compound; space group; system; method; remark; IE (semilocal DFT) [eV]; E_vac − E_CBM (semilocal DFT) [eV]
(100) Bi3SbO7 surface; P-1; against: water; r²SCAN+rVV10; from the mean of two faces 1.4 eV apart; 5.58; 2.72